First-principles data

We ran DFT-HSE06 on trigonal manganese nitride (Mn6N) [P-31m] (-1.6% equibiaxial strain in (0001)) and found that its average volume per atom is 9 Å3/atom. We ran optB86b-vdW on orthorhombic tantalum titanium tungsten silicide (Ta2TiWSi4) [Pmm2] and found that its average volume per atom is 15 Å3/atom. When monoclinic ordered Sn0.25Ge0.75Se2 [C2] is calculated with DFT-r2SCAN, the average volume per atom is 29 Å3/atom. We ran DFT (LDA) on orthorhombic Hg-Al compound Hg2Al [Cmmm] and found that its average volume per atom is 21 Å3/atom.